Simulation summary

tetragonal K1 O4 Rb2 Tc1 in I-4, P = 5 GPa by PBEsol (remark: without LO-TO splitting) => highest zone-center phonon 820 cm⁻¹
trigonal ordered MgS0.5Te0.5 in P3m1, -3% [0001] uniaxial strain, lateral dimensions fixed by PBEsol (remark: without LO-TO splitting) => highest zone-center phonon 372 cm⁻¹
CrB-type YCo in Cmcm by r2SCAN (remark: without LO-TO splitting) => highest zone-center phonon 275 cm⁻¹
RuPtAl2 in P4/mmm by HSE06 (remark: without LO-TO splitting) => highest zone-center phonon 338 cm⁻¹